Calculated properties

According to r2SCAN meta-GGA, an O atom (bonded to 3 Ga; 3.94 Å from the defect) at an O vacancy holding two H (charge 0; as two H on metals; the missing O was bonded to 1 In and 3 Ga; nearest metals Ga at 2.1 Å, Ga at 2.1 Å, In at 2.3 Å, Ga at 2.8 Å and In at 3.5 Å) in indium gallium oxide (amorphous, 1 In per 5 Ga) (remark: such values missed their lab check; a learned potential made the glass) has a quadrupole coupling C_Q of ¹⁷O of 5.50 MHz and a field-gradient asymmetry η of 0.48.

At the LAK on r²SCAN geometries level, an O atom (bonded to 2 In and 2 Zn; 3.61 Å from the defect) at interstitial H (charge -1; as H on metal; nearest metals Zn at 1.6 Å, In at 2.1 Å, In at 2.9 Å, In at 3.0 Å and In at 3.1 Å) in amorphous In-Ga-Zn-O (In:Ga:Zn = 4:2:3) (remark: such values missed their lab check; a learned potential made the glass; usually not the lowest form at this charge) shows a quadrupole coupling C_Q of ¹⁷O of 2.56 MHz.

At the LAK ΔSCF on r²SCAN geometries level, an O atom (bonded to 3 Hf at 1.99 to 2.12 Å; 3.0 Å from the defect's centre; 4.3 Å into the monoclinic HfO2(001) from the electrode's outer plane) at Al on Hf's site (2.8 Å into the monoclinic HfO2(001) from the electrode's outer plane) in a stack of Ti3AlC(001)/monoclinic HfO2(001)/Ti3AlC(001) (remark: atoms' shifts narrowly missed their lab check; one small model of the interface; the stack's own moments are left out; the oxide's binding energies are probably too high) shows a core-level O 1s binding energy (from the Fermi level, calibrated to one measured line) of 531.25 eV.

According to r²SCAN-D4//ωB97X-D3(BJ), O⁻ production by DEA to gas-phase SeOBr2 with SeBr2 as the neutral fragment (remark: not checked against measurements) has a thermochemical threshold energy at 0 K of 2.37 eV.

According to r²SCAN on HSE06 geometries, hafnium-site indium in monoclinic HfO2 (charge 0, spin 1/2, about C1 symmetry) (remark: a lower, rearranged state exists) has a net spin on all the Hf atoms of -0.03 electrons, a net spin on all the In atoms of 0.00 electrons and a net spin on all the O atoms of 1.03 electrons.

At the r²SCAN with spin–orbit coupling + Boltzmann transport with a constant relaxation time level, 211 MAX phase AlCNb2 (r2SCAN structure) (remark: the same calculation in r2SCAN missed its lab check on Hall coefficients for a constant mean free path; so anisotropic that a polycrystal's value can lie far from the mean) shows an ordinary weak-field Hall coefficient at 295 K (negative if electron-like) (field along a) of -4.13 ×10⁻¹⁰ m³/C, an ordinary weak-field Hall coefficient at 295 K (negative if electron-like) (field along c) of -0.340 ×10⁻¹⁰ m³/C and an ordinary weak-field Hall coefficient at 295 K (negative if electron-like) (averaged over directions) of -2.87 ×10⁻¹⁰ m³/C.

According to r2SCAN meta-GGA, Zn at the (11-24)[1-100] symmetric tilt grain boundary in hcp Ru (substituting on the most compressed Ru site, one solute atom per 0.65 nm²) (remark: this method missed its lab check) has a segregation energy from a substitutional site in bulk Ru (negative if bound) of -0.24 eV.

According to r²SCAN+rVV10, the etch step *WO2 + *O → WO3(g) (the W is an adatom, and takes O from the terrace) on W(110) bearing 8.0 terrace O per nm² (1.13 nm² cell) has a zero-point correction to the activation barrier of -0.03 eV and a zero-point correction to the reaction energy (to the separated products) of -0.03 eV.

According to ωB97M-V//r²SCAN+rVV10, the reaction Ga* + 3 F* + HCl(g) → GaF2Cl(g) + HF(g) at the added Ga atom (originally bonded to 6 F) on GaF3(01-12) with an extra GaF3 formula unit (2.01 nm² cell) (remark: r2SCAN+rVV10 missed its lab check on which materials etch) has an overall reaction energy per atom removed of 2.37 eV.

At the transition-state theory on HSE06-D3(BJ)//r²SCAN+rVV10 level, the reaction O-H* + HfCpCl3 → O-Hf(C5H5)Cl2* + HCl (HfCpCl3 = trichloro(cyclopentadienyl)hafnium) on methylated a-SiO2 (SiOCH model) with 2.8 Si-CH3 and 1.4 OH per nm² (1.45 nm² cell, gas at 10 Pa) (remark: not checked against measurements; one patch of a glass that a learned potential made; the slab may have a lower form) shows a Arrhenius activation energy of desorption of the gaseous product (250 °C) of 0.26 eV and a log10 of the rate constant of desorption of the gaseous product in s⁻¹ (250 °C) of 12.3.

According to PBEsol at r²SCAN's lattice, La on Al's site next to interstitial O in alpha-Al2O3 (R-3c) (charge +1, C1 symmetry, local vibrational mode: the only one, mainly a stretch of O-O) (remark: its lab check passed, but had no case like this) has a harmonic wavenumber of 1094 cm-1.

According to HSE06 (partly with r²SCAN force constants) + T-matrix and Boltzmann transport, gallium-site silver in GaN (charge -2, no free-carrier scattering, 1e20 defects/cm³, averaged over directions) (remark: the same calculation in r2SCAN missed its lab check on dopants that give free carriers) has a lattice thermal conductivity at 300 K (with only the defect's mass change) of 183 W/(m K).

According to r²SCAN+rVV10, an unsupported 8-cation-layer (110) slab cleaved from ferroelectric o-ZrO2 (Pca21) (polar axis c, with 1 HCl taken up on each face per 37 Å² cell) (remark: not checked against measurements) has an effective coordination number in cation layer 1 (counted from the surface, mean of both faces) of 5.9, an effective coordination number in cation layer 2 (counted from the surface, mean of both faces) of 6.5, an effective coordination number in cation layer 3 (counted from the surface, mean of both faces) of 6.8 and an effective coordination number in cation layer 4 (counted from the surface, mean of both faces) of 6.7.

According to r2SCAN meta-GGA, H (interstitial) at the Al3Sc/TiN coincidence interface ((111)∥(111), N-terminated TiN) (one solute atom per 0.87 nm², matched at 1:4 surface cells, rotated by 0°, TiN strained by -3.4% and -3.4%) (remark: this method missed its lab check; an idealized interface, with no sites tried inside the TiN; the conductor would break within itself first) has a Rice-Wang change in the work of separation per solute atom (negative if embrittling) (solute on the TiN fracture surface) of -1.36 eV and a change in the work of separation per area (solute on the TiN fracture surface) of -0.25 J/m².

According to PBEsol + transition-state theory with r²SCAN vibrations, NiSi (Pnma) (0.2 at.% excess Ni) (remark: the same calculation in r2SCAN missed its lab check on diffusion in compounds; a lower path may exist) has a Arrhenius activation energy at 300 °C of the net-transport (not tracer) diffusivity of Si (along a) of 2.32 eV, a log10 of the net-transport (not tracer) diffusivity of Si in cm²/s at 100 °C (along a) of -33.6, a log10 of the net-transport (not tracer) diffusivity of Si in cm²/s at 300 °C (along a) of -22.7 and a log10 of the net-transport (not tracer) diffusivity of Si in cm²/s at 400 °C (along a) of -19.6.

According to B2GP-PLYP-D3(BJ)//ωB97X-D3(BJ), dissociative ionization of gaseous As(SH)3 by electron impact to give As(SH)2 + SH⁺ + 2 e⁻ (remark: not checked against measurements) has a thermochemical threshold energy at 0 K of 12.71 eV.

At the r²SCAN+rVV10 level, wurtzite-type Al0.75Sc0.25N with indium substituted on 8.33% of the cation sites (stress-free, one quasi-random Al32Sc12In4N48 cell) shows a static permittivity perpendicular to c (at fixed strain) of 9.34 and a static permittivity along c (at fixed strain) of 12.09.

At the PBE0-D3(BJ) level, the gas-phase reaction RuCl4 → RuCl3 + Cl (remark: not checked against measurements; a ground state's spin is unsure) shows a bond dissociation enthalpy at 298 K of 237.4 kJ/mol and a reaction entropy at 298 K and 1 bar of 156 J/(mol K).

According to PBEsol on r²SCAN+rVV10 geometries, a shorted capacitor of monoclinic (P21/c) Hf0.5Zr0.5O2 (001) between Ru(0001) electrodes (8 cation planes thick, ordered alloy, clamped to the polar phase's lattice, twofold axis a along the polar phase's long axis, hcp Ru strained to fit the film, abrupt single-domain model) (remark: the same calculation in HSE06 missed its lab check; the electrode is strained by up to 5.9%) has an electron barrier (mean of both interfaces) of 1.04 eV and a hole barrier (mean of both interfaces) of 2.75 eV.

At the r²SCAN-D4//ωB97X-D3(BJ) level, the gas-phase dissociative ionization e⁻ + PMe2(OtBu) → PMe(OtBu)⁺ + CH3 + 2 e⁻ (remark: not checked against measurements) shows a thermochemical threshold energy at 0 K of 9.59 eV.

According to rev-vdW-DF2, a vacancy of Zr in free-standing monolayer 1T-ZrSe2 (remark: a carrier spreads over the cell; one charge is never the lowest in HSE06 (negative U); such values missed their lab check) has a transition level above valence band (0/-1) of 0.55 eV, a transition level below conduction band (0/-1) of -0.09 eV, a transition level relative to the vacuum level (0/-1) of -5.21 eV, a transition level above valence band (-1/-2) of 0.39 eV, a transition level below conduction band (-1/-2) of 0.06 eV and a transition level relative to the vacuum level (-1/-2) of -5.37 eV.

At the optB88-vdW//r²SCAN+rVV10 level, tetrakis(dimethylamido)hafnium adsorbed on a full inhibitor layer of benzotriazole (bound by benzotriazole → C6H4N3* + ½ H2; 4.7 per nm²) on bare Cu(111) (1.48 nm² cell) (remark: not checked against measurements) shows a molecular adsorption energy (negative if bound) of -0.88 eV.

At the ωB97M-V//ωB97X-D3(BJ) level, gaseous MnCpF (name: (cyclopentadienyl)fluoromanganese) (remark: spin-contaminated) shows a change in the cation's energy on relaxing from the neutral's geometry of -0.23 eV.

According to HSE06 on r²SCAN geometries, an O atom (bonded to 2 Ga and 2 Zn; to 2 Ga and 1 Zn without the defect; 3.32 Å from the defect) at interstitial H (charge -1; as H on metal; nearest metals Zn at 1.6 Å, Ga at 2.0 Å, Zn at 3.0 Å, Zn at 3.1 Å and In at 3.2 Å) in low-density non-crystalline InGaZnO4 (mass density 5.53 g/cm³) (remark: such values missed their lab check; a learned potential made the glass; usually not the lowest form at this charge) has a quadrupole coupling C_Q of ¹⁷O of 4.57 MHz.